{"compound": "CuAu-ordered In₀.₅Ga₀.₅Sb", "space_group": "P4̄m2", "method": "LDA", "ΔH_mix relative to GaSb (F4̄3m) and InSb (F4̄3m) [meV/atom]": 14.18}